First-principles data

Compound	Space group	Functional	Calculated DD-RSH-CAM direct–fundamental gap difference E$_{g}$,dir − E$_{g}$ [eV]
ScSb3O6(PO4)2	R-3m	DD-RSH-CAM with spin-orbit coupling	0.08